Compound; Space group; System; Method; Hole mass (harmonic mean over directions) [m_e]
GaAl3N4; P3m1; -1.5% biaxial strain in the (0001) plane; mBJ; 0.785
Pb₅STe₄; No. 139; pressurized to 1 GPa; PBE; 0.132